DFT results

CdHg$_{3}$Zn$_{4}$Se$_{8}$ (space group P3m1)
functional: r²SCAN+rVV10
formation energy from the elements: -0.56 eV/atom